When a hydroxyl's O at interstitial H (charge +1) in amorphous In-Ga-Zn oxide (In:Ga:Zn = 1:3:2) is calculated with LAK with a full core hole on r2SCAN geometries (remark: such values missed their lab check; a learned potential made the glass; some sites include a lasting rearrangement of the glass), the shift of the onset of the O K-edge absorption (relative to the same atom without the defect, mean over the 4 sites where it's bonded to 1 In, 1 Ga and 1 Zn) is 1.71 eV, the shift of the onset of the O K-edge absorption (relative to the same atom without the defect, mean over the 3 sites where it's bonded to 1 In and 1 Zn) is 1.98 eV, the shift of the onset of the O K-edge absorption (relative to the same atom without the defect, mean over the 5 sites where it's bonded to 1 In and 2 Zn) is 2.02 eV, the shift of the centroid of the O K-edge absorption (relative to the same atom without the defect, mean over 35 sites) is 0.89 eV, the shift of the centroid of the O K-edge absorption (relative to the same atom without the defect, lowest of 35 sites) is 0.37 eV and the shift of the centroid of the O K-edge absorption (relative to the same atom without the defect, highest of 35 sites) is 1.45 eV.